Computed values

Crystal  Space group  System  Functional  Result
Sr2OsRhO6  R-3  -  PBEsol  formation energy from the elements -1.82 eV/atom
Zn3SSeTe  Imm2  (100) slab, slab thickness = 6.0 Å  HSEsol  theoretical band gap 2.36 eV